Crystal & Space group & Method & Average volume per atom [Å^3/atom] \\
\hline
intermetallic MgFeIr$_{2}$ & Fm$\bar{3}$m & r²SCAN & 14 \\